Computed values

DFT-r2SCAN gives Nb9Zr [No. 123] an atomic volume of 18.5 Å^3/atom.

DFT-HSE06 predicts that CCoGeSc2 [No. 12] has an atomic volume of 14.1 Å^3/atom.

MACE-MPA-0 (machine-learned potential) gives Cr2N5TiZr2 [No. 160] an atomic volume of 10.1 Å^3/atom.

PET-OMat-S (machine-learned potential) predicts that AlCo2Ni [No. 225] (-1.6% strain applied along the [111] axis) has an atomic volume of 11.2 Å^3/atom.